Calculated properties

DFT (r2SCAN) predicts that La2Cu6P3 (P-62m) has a ρ_calc of 6.91 g/cm3.